Computed values

B3LYP predicts that magnesium cyanamide in P63/mmc has a calculated band-gap energy of 5.39 eV.

HSE06 gives ZnHgSe2 in Cm (+1% uniaxial strain along [001]) a calculated band-gap energy of 0.90 eV.